Calculated properties

[MACE-MPA-0 (machine-learned potential)] HgRhPd3La (space group #160): bulk modulus = 105 GPa